Fe4RuTa5 (space group P4/mmm); r²SCAN; states at the Fermi level 0.57 per eV per atom
Al2PdPt (space group P2_1); r²SCAN; states at the Fermi level 0.20 per eV per atom
Ca2Cu4ZnSi3 (space group P-4m2); r²SCAN; states at the Fermi level 0.39 per eV per atom
Pt5SbSc (space group P4/mmm); r²SCAN; states at the Fermi level 0.12 per eV per atom
CuNZr2 (space group Cmcm); r²SCAN; states at the Fermi level 0.34 per eV per atom
platinum monogermanide (space group C2/m); r²SCAN; states at the Fermi level 0.27 per eV per atom
C5HfTi5 (space group C2/m); r²SCAN; states at the Fermi level 0.34 per eV per atom
As4Ni2Pt2Zr3 (space group Pm); r²SCAN; states at the Fermi level 0.26 per eV per atom